| compound | system | theory | result |
|---|---|---|---|
| vacancy-compensated C-doped tetragonal ZrO2 (P42/nmc), with C on 3.12% of anion sites and vacancies on 3.12% of O sites | Zr32C2O60 cell at its equilibrium lattice parameters | r2SCAN+rVV10 | Bader charge of Zr (average) 2.66 e; Bader charge of O (average) -1.35 e; Bader charge of C (average) -1.95 e |
| antipolar orthorhombic (Pbca) ZrO2 | clamped to the polar phase's (011) plane at +1% biaxial strain, in its own lowest orientation | r2SCAN+rVV10 | Bader charge of Zr (average) 2.69 e; Bader charge of O (average) -1.35 e |